DFT results

Q: What does r2SCAN+rVV10 give for tetragonal P42/nmc HfO2 with La substituting 6.25% of the cation sites and charge-compensating vacancies on 1.56% of the O sites (Hf30La2O63 SQS supercell, one configuration, matched to the polar phase's (111) plane at -3% biaxial strain, own lowest-energy orientation) (remark: the tetragonal cell is distorted, and is tetragonal only on average)?
A: The average QTAIM atomic charge of La is 2.14 e, the average QTAIM atomic charge of Hf is 2.73 e and the average QTAIM atomic charge of O is -1.37 e.

Task: estimate the r2SCAN+rVV10 result for polar orthorhombic (space group No. 29) Hf0.5Zr0.5O2 co-substituted with La (6.25% of cation sites) and Ti (3.12% of cation sites) plus compensating O-site vacancies (1.56% of O sites) (zero external stress, random alloy modelled by one Zr15Hf14La2TiO63 SQS).
Answer: average QTAIM atomic charge of La 2.13 e, average QTAIM atomic charge of Hf 2.72 e, average QTAIM atomic charge of Zr 2.69 e, average QTAIM atomic charge of Ti 2.34 e and average QTAIM atomic charge of O -1.35 e

Q: What does r2SCAN+rVV10 give for polar orthorhombic (space group No. 29) Hf0.5Zr0.5O2 co-substituted with La (3.12% of cation sites) and Y (3.12% of cation sites) plus compensating O-site vacancies (1.56% of O sites) (zero external stress, random alloy modelled by one Hf15Zr15LaYO63 SQS)?
A: The average QTAIM atomic charge of La is 2.12 e, the average QTAIM atomic charge of Hf is 2.73 e, the average QTAIM atomic charge of Zr is 2.69 e, the average QTAIM atomic charge of Y is 2.25 e and the average QTAIM atomic charge of O is -1.36 e.

Q: What does r2SCAN+rVV10 give for tetragonal (P42/nmc) HfO2 co-doped with La on 3.12% and Al on 3.12% of the cation sites, with compensating vacancies on 1.56% of the O sites (zero external stress, random alloy modelled by one Hf30LaAlO63 SQS) (remark: the tetragonal cell is distorted, and is tetragonal only on average)?
A: The average QTAIM atomic charge of La is 2.16 e, the average QTAIM atomic charge of Hf is 2.73 e, the average QTAIM atomic charge of Al is 2.59 e and the average QTAIM atomic charge of O is -1.38 e.

Q: What does r2SCAN+rVV10 give for HfO2 in the monoclinic P21/c structure, La content 6.25% of cation sites, oxygen-vacancy content 1.56% compensating and 1.56% uncompensated, per oxygen site (zero external stress, random alloy modelled by one Hf30La2O62 SQS)?
A: The average QTAIM atomic charge of La is 2.04 e, the average QTAIM atomic charge of Hf is 2.68 e and the average QTAIM atomic charge of O is -1.36 e.

Task: estimate the r2SCAN+rVV10 result for tetragonal P42/nmc ZrO2 with La substituting 12.5% of the cation sites and charge-compensating vacancies on 3.12% of the O sites (Zr28La4O62 SQS supercell, one configuration, matched to the polar phase's (001) plane at +2% biaxial strain, own lowest-energy orientation) (remark: the tetragonal cell is distorted, and is tetragonal only on average).
Answer: average QTAIM atomic charge of La 2.16 e, average QTAIM atomic charge of Zr 2.68 e and average QTAIM atomic charge of O -1.35 e

Q: What does r2SCAN+rVV10 give for tetragonal P42/nmc Hf0.5Zr0.5O2 with La substituting 6.25% of the cation sites and charge-compensating vacancies on 1.56% of the O sites (Hf15Zr15La2O63 SQS supercell, one configuration, matched to the polar phase's (111) plane at +2% biaxial strain, own lowest-energy orientation) (remark: the tetragonal cell is distorted, and is tetragonal only on average)?
A: The average QTAIM atomic charge of La is 2.15 e, the average QTAIM atomic charge of Hf is 2.73 e, the average QTAIM atomic charge of Zr is 2.69 e and the average QTAIM atomic charge of O is -1.36 e.

Task: estimate the r2SCAN+rVV10 result for the P21/c monoclinic phase of HfO2 with La dopants at 12.5% of cation sites and charge-neutralizing O vacancies at 3.12% of sites (Hf28La4O62 SQS supercell, one configuration, matched to the polar phase's (001) plane at 0% biaxial strain, own lowest-energy orientation).
Answer: average QTAIM atomic charge of La 2.14 e, average QTAIM atomic charge of Hf 2.71 e and average QTAIM atomic charge of O -1.36 e

Task: estimate the r2SCAN+rVV10 result for m-Hf0.5Zr0.5O2 (space group P21/c) with substitutional La at 6.25% and Ce at 3.12% of cation sites plus charge-compensating vacancies at 1.56% of O sites (zero external stress, random alloy modelled by one Zr15Hf14La2CeO63 SQS).
Answer: average QTAIM atomic charge of La 2.14 e, average QTAIM atomic charge of Hf 2.72 e, average QTAIM atomic charge of Zr 2.68 e, average QTAIM atomic charge of Ce 2.39 e and average QTAIM atomic charge of O -1.35 e

Q: What does r2SCAN+rVV10 give for cation–anion codoped Pca2₁ ZrO2 (La on 12.5% of cation sites, F on 6.25% of anion sites) (zero external stress, random alloy modelled by one Zr28La4O60F4 SQS)?
A: The average QTAIM atomic charge of La is 2.16 e, the average QTAIM atomic charge of Zr is 2.69 e, the average QTAIM atomic charge of O is -1.34 e and the average QTAIM atomic charge of F is -0.81 e.

Q: What does r2SCAN+rVV10 give for polar orthorhombic (Pca21) Hf0.5Zr0.5O2 with La on 6.25% of the cation sites, Si on 3.12% of the cation sites and compensating vacancies on 1.56% of the O sites (stress-free, one quasi-random Zr15Hf14La2SiO63 cell)?
A: The average QTAIM atomic charge of La is 2.15 e, the average QTAIM atomic charge of Hf is 2.72 e, the average QTAIM atomic charge of Zr is 2.69 e, the average QTAIM atomic charge of Si is 3.28 e and the average QTAIM atomic charge of O is -1.37 e.

Task: estimate the r2SCAN+rVV10 result for lanthanum and chlorine co-doped monoclinic ZrO2 (P21/c) with cation-site and anion-site dopant fractions of 3.12% and 1.56% respectively (zero external stress, random alloy modelled by one Zr31LaO63Cl SQS).
Answer: average QTAIM atomic charge of La 2.13 e, average QTAIM atomic charge of Zr 2.68 e, average QTAIM atomic charge of O -1.34 e and average QTAIM atomic charge of Cl -0.71 e

Q: What does r2SCAN+rVV10 give for tetragonal (P42/nmc) ZrO2 co-doped with La on 6.25% and Ti on 3.12% of the cation sites, with compensating vacancies on 1.56% of the O sites (zero external stress, random alloy modelled by one Zr29La2TiO63 SQS)?
A: The average QTAIM atomic charge of La is 2.16 e, the average QTAIM atomic charge of Zr is 2.69 e, the average QTAIM atomic charge of Ti is 2.31 e and the average QTAIM atomic charge of O is -1.34 e.

Q: What does r2SCAN+rVV10 give for polar orthorhombic (space group No. 29) Hf0.5Zr0.5O2 co-substituted with La (12.5% of cation sites) and Ti (6.25% of cation sites) plus compensating O-site vacancies (3.12% of O sites) (zero external stress, random alloy modelled by one Hf13Zr13La4Ti2O62 SQS)?
A: The average QTAIM atomic charge of La is 2.15 e, the average QTAIM atomic charge of Hf is 2.72 e, the average QTAIM atomic charge of Zr is 2.67 e, the average QTAIM atomic charge of Ti is 2.31 e and the average QTAIM atomic charge of O is -1.34 e.

Q: What does r2SCAN+rVV10 give for tetragonal (P42/nmc) Hf0.5Zr0.5O2 co-doped with La on 12.5% and Ce on 6.25% of the cation sites, with compensating vacancies on 3.12% of the O sites (zero external stress, random alloy modelled by one Hf13Zr13La4Ce2O62 SQS) (remark: the tetragonal cell is distorted, and is tetragonal only on average)?
A: The average QTAIM atomic charge of La is 2.15 e, the average QTAIM atomic charge of Hf is 2.72 e, the average QTAIM atomic charge of Zr is 2.69 e, the average QTAIM atomic charge of Ce is 2.41 e and the average QTAIM atomic charge of O is -1.35 e.

Task: estimate the r2SCAN+rVV10 result for antipolar orthorhombic (Pbca) HfO2 with La on 6.25% of the cation sites, Gd on 6.25% of the cation sites and compensating vacancies on 3.12% of the O sites (stress-free, one quasi-random Hf28La2Gd2O62 cell).
Answer: average QTAIM atomic charge of La 2.15 e, average QTAIM atomic charge of Hf 2.72 e, average QTAIM atomic charge of Gd 2.21 e and average QTAIM atomic charge of O -1.37 e